{"compound": "α-quartz silica", "system": "C-F pair (C_Si–F_O), charge 0, spin 1/2, about C1 symmetry, nucleus: O with 2 Si at 1.61 Å, 3.76 Å from the atom with the most spin", "method": "HSE06 hybrid DFT", "¹⁷O principal hyperfine coupling constant (smallest in magnitude) [MHz]": -5.33, "¹⁷O principal hyperfine coupling constant (middle by magnitude) [MHz]": -5.41, "¹⁷O principal hyperfine coupling constant (largest in magnitude) [MHz]": -6.86, "core-polarisation term of the isotropic ¹⁷O HFCC [MHz]": 0.18}
{"compound": "baddeleyite-type hafnium oxide", "system": "In-vacancy pair (In_Hf–V_O), charge 0, spin 1/2, on the O site with 3 Hf at a mean 2.08 Å, about C1 symmetry, nucleus: O with 3 Hf at 2.14 to 2.21 Å and 1 In at 2.19 Å, 2.19 Å from the atom with the most spin", "method": "HSE06 hybrid DFT", "remark": "this charge is never the stable one", "¹⁷O principal hyperfine coupling constant (smallest in magnitude) [MHz]": -28.4, "¹⁷O principal hyperfine coupling constant (middle by magnitude) [MHz]": -28.6, "¹⁷O principal hyperfine coupling constant (largest in magnitude) [MHz]": -44.9, "core-polarisation term of the isotropic ¹⁷O HFCC [MHz]": 4.09}
{"compound": "monoclinic gallium oxide", "system": "C atom occupying an O lattice site, charge +1, spin 1/2, on the O site with 3 Ga at a mean 1.87 Å, about Cs symmetry, nucleus: O with 4 Ga at 1.91 to 2.07 Å, 2.73 Å from the atom with the most spin, mean of 2 alike", "method": "HSE06 hybrid DFT", "remark": "this charge is never the stable one", "¹⁷O principal hyperfine coupling constant (smallest in magnitude) [MHz]": -3.70, "¹⁷O principal hyperfine coupling constant (middle by magnitude) [MHz]": -3.85, "¹⁷O principal hyperfine coupling constant (largest in magnitude) [MHz]": -18.3, "core-polarisation term of the isotropic ¹⁷O HFCC [MHz]": 3.84}
{"compound": "α-Al2O3", "space_group": "R-3c", "system": "F on O's site next to a vacancy of Al, charge 0, spin 1, about C1 symmetry, nucleus: O with 4 Al at 1.86 to 2.07 Å, 2.29 Å from the atom with the most spin", "method": "HSE06 hybrid DFT", "¹⁷O principal hyperfine coupling constant (smallest in magnitude) [MHz]": -4.80, "¹⁷O principal hyperfine coupling constant (middle by magnitude) [MHz]": -4.91, "¹⁷O principal hyperfine coupling constant (largest in magnitude) [MHz]": -41.8, "core-polarisation term of the isotropic ¹⁷O HFCC [MHz]": 10.1}
{"compound": "β-silicon nitride", "space_group": "#176", "system": "P-O pair (P_Si–O_i), charge 0, spin 1/2, about Cs symmetry, nucleus: O with 1 P at 1.49 Å, part of the defect, 4.48 Å from the atom with the most spin", "method": "HSE06 hybrid DFT", "¹⁷O principal hyperfine coupling constant (smallest in magnitude) [MHz]": 0.07, "¹⁷O principal hyperfine coupling constant (middle by magnitude) [MHz]": 0.13, "¹⁷O principal hyperfine coupling constant (largest in magnitude) [MHz]": -0.19, "core-polarisation term of the isotropic ¹⁷O HFCC [MHz]": 0.00}
{"compound": "ordered Hf0.5Zr0.5O2", "space_group": "#7", "system": "N interstitial, polar orthorhombic phase, Hf and Zr in alternate (001) planes, charge 0, spin 1/2, about C1 symmetry, nucleus: O with 2 Hf at 2.06 to 2.16 Å and 1 Zr at 2.11 Å, 2.59 Å from the atom with the most spin", "method": "HSE06 hybrid DFT", "¹⁷O principal hyperfine coupling constant (smallest in magnitude) [MHz]": -10.3, "¹⁷O principal hyperfine coupling constant (middle by magnitude) [MHz]": -10.4, "¹⁷O principal hyperfine coupling constant (largest in magnitude) [MHz]": -24.9, "core-polarisation term of the isotropic ¹⁷O HFCC [MHz]": 3.70}
{"compound": "A-lanthanum oxide", "system": "vacancy-vacancy pair (V_La–V_O), charge -2, spin 1/2, on the O site with 4 La at a mean 2.39 Å, about Cs symmetry, nucleus: O with 6 La at 2.61 to 2.81 Å, 6.52 Å from the atom with the most spin, mean of 2 alike", "method": "HSE06 hybrid DFT", "¹⁷O principal hyperfine coupling constant (smallest in magnitude) [MHz]": -6.60, "¹⁷O principal hyperfine coupling constant (middle by magnitude) [MHz]": -6.68, "¹⁷O principal hyperfine coupling constant (largest in magnitude) [MHz]": -9.99, "core-polarisation term of the isotropic ¹⁷O HFCC [MHz]": 0.75}
{"compound": "bixbyite yttrium oxide", "system": "Y vacancy, charge +1, spin 1, on the Y site with 6 O at a mean 2.28 Å, about C1 symmetry, nucleus: O with 3 Y at 2.15 to 2.23 Å, 3.14 Å from the atom with the most spin", "method": "HSE06 hybrid DFT", "remark": "the state is in doubt", "¹⁷O principal hyperfine coupling constant (smallest in magnitude) [MHz]": 0.61, "¹⁷O principal hyperfine coupling constant (middle by magnitude) [MHz]": 1.03, "¹⁷O principal hyperfine coupling constant (largest in magnitude) [MHz]": -11.4, "core-polarisation term of the isotropic ¹⁷O HFCC [MHz]": 3.57}
{"compound": "InGaZnO4", "space_group": "P2/m", "system": "S on O's site, Ga and Zn ordered in rows, charge +1, spin 1/2, on the O site with 2 Ga and 2 Zn at a mean 2.03 Å, about Cs symmetry, nucleus: O with 2 Ga at 1.89 Å and 1 Zn at 2.02 Å, 2.92 Å from the atom with the most spin", "method": "HSE06 hybrid DFT", "remark": "this charge is never the stable one", "¹⁷O principal hyperfine coupling constant (smallest in magnitude) [MHz]": -8.41, "¹⁷O principal hyperfine coupling constant (middle by magnitude) [MHz]": -8.52, "¹⁷O principal hyperfine coupling constant (largest in magnitude) [MHz]": -27.8, "core-polarisation term of the isotropic ¹⁷O HFCC [MHz]": 5.13}
{"compound": "monoclinic zirconia", "space_group": "#14", "system": "Al atom occupying a Zr lattice site, charge +1, spin 1, about C1 symmetry, nucleus: O with 1 Al at 1.98 Å and 3 Zr at 2.20 to 2.64 Å, 3.05 Å from the atom with the most spin", "method": "HSE06 hybrid DFT", "remark": "a lower, rearranged state exists", "¹⁷O principal hyperfine coupling constant (smallest in magnitude) [MHz]": -0.22, "¹⁷O principal hyperfine coupling constant (middle by magnitude) [MHz]": -0.89, "¹⁷O principal hyperfine coupling constant (largest in magnitude) [MHz]": -21.6, "core-polarisation term of the isotropic ¹⁷O HFCC [MHz]": 6.04}
{"compound": "Si2N2O (disilicon dinitride oxide)", "space_group": "#36", "system": "Al-H pair (Al_Si–H_i), charge -1, spin 1/2, about C1 symmetry, nucleus: O with 2 Si at 1.62 Å, 2.39 Å from the atom with the most spin", "method": "HSE06 hybrid DFT", "remark": "this charge is never the stable one", "¹⁷O principal hyperfine coupling constant (smallest in magnitude) [MHz]": -16.0, "¹⁷O principal hyperfine coupling constant (middle by magnitude) [MHz]": -16.1, "¹⁷O principal hyperfine coupling constant (largest in magnitude) [MHz]": -30.3, "core-polarisation term of the isotropic ¹⁷O HFCC [MHz]": 3.31}
{"compound": "wurtzite zinc oxide", "space_group": "#186", "system": "N-vacancy pair (N_O–V_O), charge +2, spin 1/2, about Cs symmetry, nucleus: O with 4 Zn at 1.89 to 2.00 Å, 3.2 Å from the atom with the most spin, mean of 2 alike", "method": "HSE06 hybrid DFT", "¹⁷O principal hyperfine coupling constant (smallest in magnitude) [MHz]": 0.44, "¹⁷O principal hyperfine coupling constant (middle by magnitude) [MHz]": 0.49, "¹⁷O principal hyperfine coupling constant (largest in magnitude) [MHz]": -4.39, "core-polarisation term of the isotropic ¹⁷O HFCC [MHz]": 1.09}